Computed values

monoclinic MgGaSiN₃ in Cc, monoclinic | an optimally tuned hybrid (PBE-based) | tuned fraction of short-range exact exchange 27.0 % | spread of the Wannier function used for tuning 1.39 Å²
cubic ZrNb₃ in Fm3̄m, cubic | r2SCAN | total magnetic moment per atom 0.00 μB/atom
tetragonal CaAu₂Si₂ in I4/mmm, tetragonal, (103)-oriented surface | PBEsol | E_surf 0.95 J/m2
TbTa4Fe10Al5 in I4/mmm | r2SCAN | G-modulus 88 GPa | Young's modulus 214 GPa
orthorhombic Pb₃Hf₂S₇ in Cmc2₁, orthorhombic | r2SCAN+rVV10 | total magnetic moment per atom 0.00 μB/atom
delafossite CuRhO₂, (112̄3)-oriented surface | r2SCAN+U | E_surf 1.66 J/m2
tetragonal MgBeSi₂As₄ in I4̄, tetragonal, (103)-oriented surface | r2SCAN (remark: may be polar) | E_surf 0.88 J/m2
tetragonal Fe₂O₂(SO₄) in I4/mcm, tetragonal | r2SCAN+U | formation energy -1.51 eV per atom
orthorhombic Sr₃Al₂Ge₂ in Immm, orthorhombic | r2SCAN | total magnetic moment per atom 0.00 μB/atom
trigonal Ca₂(O₂)Cl₂ in P3̄m1, trigonal | r2SCAN+rVV10 | density 2.54 g cm⁻³ | formation energy ΔEcp relative to the most competing phases 144 meV/atom | cohesive energy Ec 4.51 eV per atom
monoclinic Li₂MgCrRe₂B₆P₁₂ in Cm, monoclinic, (130)-oriented surface, spin-unpolarized | r2SCAN (remark: may be polar) | E_surf 1.76 J/m2
Y3C12As2 in P-3m1, spin-orbit: if heavy | r2SCAN | r2SCAN resistivity of a square wire of width 8 nm at 300 K, including any spin-orbit correction 29.8 μΩ cm
orthorhombic Be₂NiO₃ in Cmc2₁, orthorhombic, (010)-oriented surface | r2SCAN | E_surf 1.24 J/m2
Mg5Hg2Ga in I4/mcm, (101) surface | r2SCAN | E_surf 0.66 J/m2
cubic ZnO₂ in Pa3̄, cubic | r2SCANh (remark: without LO-TO splitting) | highest-frequency Γ mode without LO–TO splitting 933 cm⁻¹
rhombohedral SnBi₄As₃ in R3m, rhombohedral | r2SCAN | bulk modulus B0 31 GPa
hexagonal Zr₃TiBe₂B₆ in P6/mmm, hexagonal, spin-orbit: if heavy | phonons alone in r2SCAN, at 300 K | resistivity due to electron-phonon scattering at 300 K 13.23 μΩ cm | r2SCAN electron mean free path at 300 K, including any spin-orbit correction 11.8 nm
Ba2NiO3 in Immm | r2SCAN+U | bulk modulus B0 87 GPa
hexagonal Sc₂BiTe in P6̄m2, hexagonal | r2SCAN+rVV10 | bulk modulus B0 67 GPa
tetragonal Sn₃Ge in P4̄m2, tetragonal | r2SCAN+rVV10 | total magnetic moment per atom 0.00 μB/atom
trigonal Ta₂Nb₂C₃S₂ in P3̄m1, trigonal | r2SCAN+D4 | formation energy -0.90 eV per atom
triclinic AlMo₃O₈ in P1̄, triclinic, (1̄22)-oriented surface | r2SCAN | WF 5.39 eV
orthorhombic PbPoO₃ in Pna2₁, orthorhombic | HSE06 | calculated energy gap 3.24 eV
NaCaFe6Ti7TaO24 in R3 | r2SCAN+U (remark: the magnetic order is undecided) | total magnetic moment per atom 0.00 μB/atom